Calculated properties

Calculations on structurally rearranged fluorine-bearing amorphous HfO2 that has adsorbed 0.8 HF molecules per square nanometer (A = 1.20 nm² per surface cell) with r2SCAN+rVV10 (remark: one patch of a glass that a learned potential made) yield a mean Bader charge before the modification (surface O bonded to 1 H of the added atoms) of -1.28 e, a mean Bader charge after the modification (surface O bonded to 1 H of the added atoms) of -1.28 e, a mean length of the intact back bonds to Hf before the modification (surface O bonded to 1 H of the added atoms) of 1.942 Å and a mean length of the intact back bonds to Hf after the modification (surface O bonded to 1 H of the added atoms) of 2.163 Å.
Calculations on H-saturated Si(111) (one H bonded to each top Si atom) after 5.2 HCl per nm² have been adsorbed (A = 1.15 nm² per surface cell) with r2SCAN+rVV10 (remark: a rebuilt layer, which a real surface needn't reach) yield a mean Bader charge before the modification (surface Si bonded to 1 H of the added atoms) of 0.22 e, a mean Bader charge after the modification (surface Si bonded to 1 H of the added atoms) of 0.92 e, a mean length of the intact back bonds to Si before the modification (surface Si bonded to 1 H of the added atoms) of 2.352 Å and a mean length of the intact back bonds to Si after the modification (surface Si bonded to 1 H of the added atoms) of 2.344 Å.